DFT results

Within LDA, AlN in the flat-layer P6_3/mmc-type hexagonal structure (planarity imposed), 8.33% of cation sites occupied by Gd (lattice-matched in plane to wurtzite (0001), biaxially strained by +1%, one SQS supercell (Al$_{44}$Gd$_4$N$_{48}$)) (remark: not checked against measurements) is found to have an energy relative to the wurtzite film of 320.2 meV per formula unit.

An O atom (neighbours Ga at 1.84 Å (which has 4 O), Ga at 1.88 Å (3 O), Ga at 2.18 Å (5 O); 2.96 Å from the defect) at an O vacancy (charge +1; the missing O was bonded to 3 Ga; nearest metals Ga at 1.7 Å, Ga at 1.9 Å, Ga at 2.2 Å, Ga at 3.4 Å and Ga at 3.5 Å) in amorphous mixed oxide of indium, gallium and zinc in the atomic proportions 1:3:2 was studied in r²SCAN (remark: a learned potential made the glass; this form is never the stable one in HSE06), where its s-orbital spin population in the atom's PAW sphere equals 0.005 electrons and its p-orbital spin population in the atom's PAW sphere equals 0.089 electrons.

the oxidation of the Si–Ge bond in Si(OSiH$_3$)(GeH$_3$)$_2$-GeH$_3$ (a cluster model of native-oxide-covered SiGe) by aqueous peracetic acid (+3 explicit H₂O, c(etchant) = 1 mol/L, stepwise oxidation, alternative to the most favorable path found) was studied in r2SCAN-D4/SMD//B3LYP-D4 (remark: this method missed its lab check; ωB97M-V's barriers for Ge and SiGe are far above those from measured etch rates), where its ΔG‡(25 °C, largest rise from reactants or any earlier minimum) equals 77.8 kJ mol⁻¹.

Within HSE06 (relaxed in HSE06), fluorine substituting for oxygen in amorphous indium gallium oxide with In:Ga = 3:1 (on the site of a host O formerly bound to In (2.13 Å), In (2.21 Å), In (2.31 Å) and In (2.64 Å)) (remark: a learned potential made the glass; not checked against measurements; one site in one model) is found to have an incorporation energy of ½F$_2$ into the O vacancy (initial charge 0, final charge +1, Fermi energy at the CBM, negative if exothermic) of -5.28 eV and an incorporation energy of ½F$_2$ into the O vacancy (initial charge +2, final charge +1, Fermi energy at the CBM, negative if exothermic) of -4.15 eV.

the gas-phase reaction CrCl⁻ → Cr⁻ + Cl was studied in ωB97M-V//ωB97X-D3(BJ) (remark: not checked against measurements; a ground state's spin is unsure), where its 0 K dissociation energy equals 4.40 eV.

Within CCSD(T)//ωB97X-D3(BJ), the gas-phase dissociative electron attachment e⁻ + CClI2 → CI2 + Cl⁻ (remark: not checked against measurements) is found to have a 0 K thermochemical threshold energy of -0.55 eV.

Within optB88-vdW//rev-vdW-DF2, the bond scission of adsorbed MoO$_2$Br that gives MoOBr* and O* on molybdenum (111) (remark: this method puts whole depositions too far uphill) is found to have a surface reaction energy ΔE, each adsorbate in its own cell of 0.34 eV.

the gas-phase dissociative electron attachment e⁻ + TaF4(OSiMe3) → TaF3(OSiMe3) + F⁻ was studied in B2GP-PLYP-D3(BJ)//ωB97X-D3(BJ) (remark: not checked against measurements), where its 0 K thermochemical threshold energy equals 2.82 eV.

Within HSE06 on r2SCAN geometries, an O vacancy (charge +1; the missing O was bonded to 2 Ga and 1 Zn; nearest metals Ga at 1.7 Å, Ga at 1.7 Å, Zn at 2.0 Å, Zn at 3.1 Å and Zn at 3.5 Å) in amorphous mixed oxide of indium, gallium and zinc in the atomic proportions 1:3:6 (remark: not checked against measurements; a learned potential made the glass; this form is never the stable one in HSE06) is found to have an overall ESR hyperfine broadening from In, Ga and H nuclei (standard deviation σ) of 108.8 mT, a second-moment width √M$_2$ of the full In, Ga and H ESR hyperfine envelope omitting the nucleus with the largest share of M$_2$ of 14.3 mT and a spin participation ratio (as a fraction of a cell of about 150 atoms) of 0.028.

Within r²SCAN, an In atom (bonded to 6 O; 3.01 Å from the defect) at interstitial H (charge -1; as H on metal; nearest metals Zn at 1.6 Å, Ga at 1.9 Å, Zn at 2.3 Å, Ga at 2.8 Å and Ga at 3.0 Å) in amorphous mixed oxide of indium, gallium and zinc in the atomic proportions 2:3:1 (remark: not checked against measurements; a learned potential made the glass; usually not the lowest form at this charge; without the cell's charged background, about 0.2 eV higher per unit of positive charge; with the core hole its sign may differ) is found to have an In 1s binding energy shift in the initial-state approximation, relative to the In mean in the pristine film of -0.22 eV and an initial-state In 1s core-level binding energy shift relative to the same atom in the defect-free structure of 0.10 eV.

a Si dangling bond (backed by three Si) near the interface of Al2O3 on Si(001) (0.9 Å into the Si from interface 1, the upper (001) face of Si against Al2O3, total charge 0, reaction: Si-H → bare Si + H in a nearby bond) was studied in r2SCAN + harmonic transition-state theory (remark: one path at one site in one model; the products have a lower arrangement; only H's modes are counted; no tunnelling; the same calculation in HSE06 missed its lab check), where its deuterium kinetic isotope effect (k$_H$/k$_D$) for the backward reaction at 125 °C equals 2.1 and its deuterium kinetic isotope effect (k$_H$/k$_D$) for the backward reaction at 400 °C equals 1.7.

Within LC-ωPBE-D3(BJ)/SMD//B3LYP-D4 with no outer waters, aqueous complex formation ([Pb(H$_2$O)$_6$]^2+ + C$_3$H$_2$O$_4$^2- = [Pb(C$_3$H$_2$O$_4$)(H$_2$O)$_3$] + 3 H$_2$O) (ligand, in any protonation state: malonate) (remark: the same calculation in ωB97M-V/SMD missed its lab check; the method's mean absolute error on like measurements is 8.8 log units) is found to have a lg K for complex formation at 25 °C of 12.9.

Within r2SCAN+rVV10, the etch step (*CH2)(*O)2SiF + HF(g) → (*CH2)(*O)SiF2 + *OH (HF breaking the Si-O back bond; CH2 in place of one of the site's O neighbours) on single-silanol-terminated (101) surface of α-cristobalite SiO$_2$ with a hydroxyl density of 4.9 nm⁻² (supercell cross-section 1.63 nm²) (remark: charges from the smooth valence density) is found to have a sum of the Bader charges of the atoms from the gas phase at the TS of -0.12 e and a total Bader charge of the gas-derived atoms in the adsorbed product state of -0.17 e.

The etch step (*Si)2(*SiH)SiF + H2O(g) → (*Si)2SiF(OH) + *SiH2 (H2O breaking the Si-Si dimer bond) on silicon (100)-(2×1) with a single hydrogen on each dimer atom (1.18 nm^2 surface supercell) was studied in HSE06-D3(BJ)//r2SCAN+rVV10 (remark: r2SCAN+rVV10 missed its lab check on barriers), where its forward activation barrier starting from the adsorbed reactant equals 1.09 eV, its energy of the transition state relative to the isolated reactants equals 0.85 eV, its reverse reaction barrier equals 1.84 eV and its E$_a$,overall (largest rise from any state to a later one) equals 1.09 eV.

the reaction Ti(CH3CH(CH3)O)* + H* → Ti* + CH3CH(CH3)OH* on Al-terminated γ-TiAl(110) was studied in r2SCAN+rVV10//rev-vdW-DF2 (remark: the same calculation in rev-vdW-DF2 missed its lab check; the energy of spin polarization is rev-vdW-DF2's; the saddle is only one stage's, and another may be higher; DFT didn't follow the whole path; the slab's lower magnetic state isn't used), where its reaction barrier referenced to the separately adsorbed reactants equals 2.44 eV.

the intermediate in the aqueous cleavage of the Si-F bond of Si(OSiH3)2(OH)-F (a cluster model of fluorinated SiO2) by acid hydrolysis with H3O⁺ (3 further explicit waters, etchant at 1 mol/L, associative path; at this point: adduct) was studied in B3LYP-D4/C-PCM, where its length of the Si–F bond to the leaving group equals 1.693 Å.